crystal & case & functional & remark & log10 of the probability of reaction per impinging gas molecule at 300 °C, provided the layer does not block it \\
\hline
reaction Rh(cod)(Cp)* → Rh(cyclo[CCHCHCHCH])(cod)* + H* on Rh(111) precovered with 3.8 NH per nm² & 1.57 nm² cell, cod: 1,5-cyclooctadiene & harmonic transition-state theory on optB88-vdW//rev-vdW-DF2 & the same calculation in rev-vdW-DF2 missed its lab check on clean surfaces' barriers; any barrier to entering the layer is left out; may be too fast, as any rise to the separated fragments isn't counted & 0.0 \\
MoO$_2$Br$_2$(a) → MoOBr$_2$(a) + O(a) on the Mo(110) surface with a preadsorbed hydrogen density of 10.7 atoms/nm² & A = 1.12 nm² & harmonic transition-state theory on rev-vdW-DF2 & this method missed its lab check on clean surfaces' barriers; the layer rearranges into a higher form than its reference, and a lower one may exist; may be too fast, as any rise to the separated fragments isn't counted & 0.0 \\
the reaction Ru(acac)2(CO)2* → Ru(acac)2(CO)* + CO* on Ru(0001) precovered with 1.9 acac per nm² & 1.59 nm² cell, acac: acetylacetonate & harmonic transition-state theory on r2SCAN+rVV10//rev-vdW-DF2 & the same calculation in rev-vdW-DF2 missed its lab check on clean surfaces' barriers; the saddle has no imaginary mode on a rigid slab; any barrier to entering the layer is left out; may be too fast, as any rise to the separated fragments isn't counted & 0.0 \\